Calculated properties

With optPBE-vdW, we obtain for Zr2VS4Se2 in P3m1 a net spin moment of 0.10 Bohr magnetons per atom.